Computed values

* ordered Ga₂Ge₀.₅Si₀.₅O₅ (#2), neutral vacant Ga site (site 1 of 2), 32-atom cell: M06-SX net spin moment of the cell 3 μB, largest spin moment on one atom 0.750 μB
* β-MoSi2 (P6222), Sn substituting for Si, 1 in 18: DFT-PBEsol substitution energy 2.05 eV
* Ge₆C (#160), neutral vacant C site (site 1 of 2), 42-atom cell: DFT-PBEsol density of states within about 0.4 eV of the Fermi level 0.170 states/eV per atom
* ordered Ga₂.₅Al₀.₅N₂P (#146), neutral antisite Al on the Ga sublattice (next to 4 N), 24-atom cell: hybrid DFT (HSE06) theoretical widest gap near the Fermi level 1.527 eV, theoretical gap between filled and empty levels 1.527 eV